First-principles data

When CuSb2S4 in Fd-3m, #227 is calculated with DFT-r2SCAN, the unscreened Drude plasma frequency ħω_p is 1.80 eV, the position of the lowest plasmon resonance is 17.78 eV, the solar absorptance αs (opaque) is 63 %, the visible transmittance T_vis at a film thickness of 10 nm is 35 % and the interband ε2 averaged over 800–2500 nm is 6.0.
When YSc3Hf2N6 in C2/m, #12 is calculated with DFT-r2SCAN, the unscreened Drude plasma frequency ħω_p is 5.52 eV, the minimum unscreened ħω_p over polarizations is 5.32 eV, the position of the lowest plasmon resonance is 2.08 eV, the transparency window width above the plasmon energy is 0.80 eV, the quasi-static Q_LSPR (−ε1/ε2) at 633 nm is 1.9 and the solar absorptance αs (opaque) is 39 %.